First-principles data

Formula	Symmetry	Case	Functional	Result
Li₁₂Fe₄(HPO₄)₃(NO₃)(PO₄)₄(OH)	P1	-	r2SCAN+U	net moment 0.00 μB per atom
Sc6Ga2O	Fm-3m	(100) surface	r2SCAN+rVV10	surface energy 1.40 J/m²
La₂Rh₂Cd(201)	P4/mbm	-	LDA	work function 3.42 eV
Ba2SiS4	Pnma	(001) surface	r²SCAN	ionization potential 4.73 eV